Compound & Space group & Functional & net magnetization [μB per atom] \\
\hline
orthorhombic Ta$_4$NiP & Cccm & DFT (r2SCAN) & 0.0 \\